| crystal | symmetry | system | method | remark | E_vac − EF [eV] |
|---|---|---|---|---|---|
| AuPt₅V₄(110) surface | P4/mmm, #123 | 7.6 Å film | r2SCAN+SOC | - | 4.94 |
| ZnCo₄(101) surface | I4/m, #87 | 8.9 Å film | HISS | doubtful: the cells may be in different spin or electronic states, so their differences needn't come from the stated change | 3.83 |